1. Ru in P63/mmc, Mn-C pair (Mn on Ru's site and interstitial C), 96-site supercell, 3.34 Å apart, sharing 3 host neighbours, C beside 6 Ru: r2SCAN meta-GGA shortest C-Ru distance 1.99 Å
2. intermetallic RuTi in Pm$\bar{3}$m, no. 221, C bound to the Ti vacancy, C next to 4 Ru and 1 Ti: r2SCAN meta-GGA shortest C-Ru distance 2.12 Å, shortest C-Ti distance 2.17 Å, distance of C from the nearest ideal Ti site (a vacated one) 1.09 Å